Compound & Symmetry & Method & Result \\
\hline
TiTaNiAu & P4mm & r2SCAN & 5d-projected electron count per Au site in the occupied bands 9.5; barycentre of the filled part of the Au 5d band referenced to the Fermi energy -5.50 eV \\
ZnNiNb & P-62m & r2SCAN & 4d-projected electron count per Nb site in the occupied bands 4.7; barycentre of the filled part of the Nb 4d band referenced to the Fermi energy -2.52 eV; 3d-projected electron count per Ni site in the occupied bands 8.8; barycentre of the filled part of the Ni 3d band referenced to the Fermi energy -2.30 eV; 3d-projected electron count per Zn site in the occupied bands 9.9; barycentre of the filled part of the Zn 3d band referenced to the Fermi energy -7.50 eV \\
Al7Mg3Si4O22 & Amm2 & r2SCAN & 3p-projected electron count per Al site in the occupied bands 0.7; aluminum 3p band centre (filled states only, valence band top at zero) -5.14 eV; 3p-projected electron count per Si site in the occupied bands 0.9; silicon 3p band centre (filled states only, valence band top at zero) -5.74 eV; 2p-projected electron count per O site in the occupied bands 5.2; oxygen 2p band centre (filled states only, valence band top at zero) -3.87 eV \\
Ir5CoW2 & Amm2 & r2SCAN & 5d-projected electron count per W site in the occupied bands 4.9; barycentre of the filled part of the W 5d band referenced to the Fermi energy -3.96 eV; 3d-projected electron count per Co site in the occupied bands 7.7; barycentre of the filled part of the Co 3d band referenced to the Fermi energy -2.75 eV; 5d-projected electron count per Ir site in the occupied bands 7.9; barycentre of the filled part of the Ir 5d band referenced to the Fermi energy -4.14 eV \\
Eu4Ge3Si & Pmm2 & r2SCAN & 4p-projected electron count per Ge site in the occupied bands 2.8; barycentre of the filled part of the Ge 4p band referenced to the Fermi energy -2.33 eV; 3p-projected electron count per Si site in the occupied bands 2.8; barycentre of the filled part of the Si 3p band referenced to the Fermi energy -2.31 eV \\
Ga4Ir2CoY & R-3m & r2SCAN & 4s-projected electron count per Ga site in the occupied bands 1.1; barycentre of the filled part of the Ga 4s band referenced to the Fermi energy -7.43 eV; 4p-projected electron count per Ga site in the occupied bands 2.2; barycentre of the filled part of the Ga 4p band referenced to the Fermi energy -4.08 eV \\
KMoO5PCl & P4/nmm & r²SCAN+U & 3p-projected electron count per K site in the occupied bands 6.0; potassium 3p band centre (filled states only, valence band top at zero) -12.07 eV; 4d-projected electron count per Mo site in the occupied bands 3.5; molybdenum 4d band centre (filled states only, valence band top at zero) -4.59 eV; 3p-projected electron count per P site in the occupied bands 1.0; phosphorus 3p band centre (filled states only, valence band top at zero) -6.26 eV \\
Ba(O2)5 & P4/mcc & r²SCAN+rVV10 & 5p-projected electron count per Ba site in the occupied bands 6.0; barium 5p band centre (filled states only, valence band top at zero) -12.70 eV; 2p-projected electron count per O site in the occupied bands 3.9; oxygen 2p band centre (filled states only, valence band top at zero) -5.59 eV \\
Ce3NaCs3Te8 & R-3m & r²SCAN+rVV10 & 5p-projected electron count per Cs site in the occupied bands 6.0; cesium 5p band centre (filled states only, valence band top at zero) -8.63 eV; 5d-projected electron count per Ce site in the occupied bands 2.2; 4f-projected electron count per Ce site in the occupied bands 1.1; cerium 4f band centre (filled states only, valence band top at zero) -0.70 eV; 5s-projected electron count per Te site in the occupied bands 1.7 \\
TiGe & Pnma & r2SCAN & 3d-projected electron count per Ti site in the occupied bands 3.0; barycentre of the filled part of the Ti 3d band referenced to the Fermi energy -1.97 eV; 4s-projected electron count per Ge site in the occupied bands 1.3; barycentre of the filled part of the Ge 4s band referenced to the Fermi energy -9.58 eV; 4p-projected electron count per Ge site in the occupied bands 3.0; barycentre of the filled part of the Ge 4p band referenced to the Fermi energy -3.84 eV \\
AgBaPoF & P4/nmm & r²SCAN+rVV10 & 5p-projected electron count per Ba site in the occupied bands 6.0; barium 5p band centre (filled states only, valence band top at zero) -13.27 eV; 4d-projected electron count per Ag site in the occupied bands 9.9; silver 4d band centre (filled states only, valence band top at zero) -4.06 eV; 6p-projected electron count per Po site in the occupied bands 5.0; polonium 6p band centre (filled states only, valence band top at zero) -2.18 eV \\
MnTl2Na2O6 & C2/m & r2SCAN & 2p-projected electron count per O site in the occupied bands 5.0; oxygen 2p band centre (filled states only, valence band top at zero) -2.11 eV \\
SnZnBa2Se5 & Cmc2_1 & r²SCAN+rVV10 & 5p-projected electron count per Ba site in the occupied bands 6.0; barium 5p band centre (filled states only, valence band top at zero) -12.34 eV; 3d-projected electron count per Zn site in the occupied bands 10; zinc 3d band centre (filled states only, valence band top at zero) -6.31 eV; 5s-projected electron count per Sn site in the occupied bands 1.3; tin 5s band centre (filled states only, valence band top at zero) -7.56 eV \\
Pt2Y & Fd-3m & r2SCAN & 4d-projected electron count per Y site in the occupied bands 2.1; barycentre of the filled part of the Y 4d band referenced to the Fermi energy -3.14 eV; 5d-projected electron count per Pt site in the occupied bands 8.9; barycentre of the filled part of the Pt 5d band referenced to the Fermi energy -3.68 eV \\
Al6CoSi2 & P-62m & r2SCAN & 3d-projected electron count per Co site in the occupied bands 8.1; barycentre of the filled part of the Co 3d band referenced to the Fermi energy -2.15 eV; 3p-projected electron count per Al site in the occupied bands 2.0; barycentre of the filled part of the Al 3p band referenced to the Fermi energy -4.86 eV; 3p-projected electron count per Si site in the occupied bands 3.1; barycentre of the filled part of the Si 3p band referenced to the Fermi energy -3.86 eV \\
In9Rh2Ba & P6/mmm & r2SCAN & 5p-projected electron count per Ba site in the occupied bands 6.0; barycentre of the filled part of the Ba 5p band referenced to the Fermi energy -14.80 eV; 4d-projected electron count per Rh site in the occupied bands 8.4; barycentre of the filled part of the Rh 4d band referenced to the Fermi energy -2.91 eV; 5s-projected electron count per In site in the occupied bands 1.1; barycentre of the filled part of the In 5s band referenced to the Fermi energy -5.81 eV \\